{"formula": "monoclinic HfO2", "sg": "P21/c", "case": "O self-interstitial (O_i), μ_tot(q = -1) = 1 μB, μ_tot(q = -2) = 0 μB", "xc": "HSE06", "remark": "one charge is never the lowest (negative U); such barriers missed their lab check, and real ones can be far lower", "classical barrier for electron capture at charge state -1 (configuration-coordinate diagram) [eV]": 0.34, "Marcus barrier for electron capture in charge state -1 [eV]": 0.51}